Benchmark for LiBa4B3N6 (Im-3m)

### Lattice constant a
| source | value | notes |
|---|---|---|
| HSE06 hybrid DFT | 7.841 Å | calculated |
| r2SCAN meta-GGA | 7.856 Å | calculated |
| expt. | 7.88 Å | cubic |

### Density
| source | value | notes |
|---|---|---|
| r2SCAN meta-GGA | 4.61 g/cm³ | calculated |
| HSE06 hybrid DFT | 4.633 g/cm³ | calculated |
| DFT (PBEsol) | 4.76 g/cm³ | calculated |
| r2SCAN+rVV10 | 4.67 g/cm³ | calculated |
| expt. | 4.564 g/cm³ | cubic, X-ray density |